Calculated properties

According to r²SCAN, Tm3Ni6Al2 [Im-3m] has a reflectivity (450 nm) of 54 %, a reflectivity (550 nm) of 66 %, a reflectivity (633 nm) of 67 % and a reflectivity (650 nm) of 65 %.